Simulation summary

Calculations on gaseous Ge(OMe)4 (name: tetramethoxygermane) with binary-encounter-Bethe (BEB) theory on Hartree-Fock orbitals with an ωB97M-V threshold (remark: this method missed its lab check) yield a σ_max (total electron-impact ionization) of 19.7 Å².